amorphous InGaZnO₄ cooled from the melt at 270 K/ps, O atom (bonded to 1 In, 1 Ga and 1 Zn; 2.78 Å from the defect) at an O vacancy (charge +2; the missing O was bonded to 2 In and 2 Zn; nearest metals In at 2.4 Å, Zn at 2.4 Å, In at 2.4 Å, Zn at 2.5 Å and Zn at 3.2 Å) by HSE06 on r2SCAN geometries (remark: such values missed their lab check; a learned potential made the glass) → C_Q(¹⁷O) 5.44 MHz